Simulation summary

compound & symmetry & system & theory & remark & result \\
\hline
Zr$_2$SSe$_2$Te & Cm, #8 & - & HSE06+D3(BJ) & - & lowest optical phonon at the zone centre (negative if imaginary) 67.63 cm⁻¹ \\
CrMo$_4$ & R$\bar{3}$m, #166 & - & r2SCAN & without LO-TO splitting & highest zone-center phonon 250 cm-1 \\
Ba$_2$SrCaCu & P4/mmm, #123 & - & r2SCAN & - & resistivity from phonons at 300 K (in the basal plane) 47.44 μΩ cm; resistivity from phonons at 300 K (along c) 50.41 μΩ cm; electron-phonon coupling constant λ 0.250; electrons' mean free path at 300 K 8.540 nm \\
CdInAlTe$_4$ & I$\bar{4}$, #82 & - & HSE06 & - & calculated band gap 1.96 eV \\
NiCu$_3$In$_2$ & P$\bar{3}$m1, #164 & biaxial ε$_∥$ = -1.2%, (10$\bar{1}$0) plane & PBEsol & - & density of states within about 0.2 eV of the Fermi level 0.328 states/eV per atom; energy relative to the unstrained cell 1.257 meV/atom; mean in-plane stress, positive in tension -0.839 GPa \\
LiThNSe & R-3m & +6.75% shear strain between [11-20] and [1-100] & HSE06 & without LO-TO splitting & highest zone-center phonon 579 cm-1 \\
Cr$_3$N & P$\bar{6}$m2, #187 & - & WC & - & magnetic moment 0.19 μB/atom \\
InAl$_2$GaP$_2$Bi$_2$ & Amm2, #38 & - & HSE06 & - & bulk modulus 58 GPa \\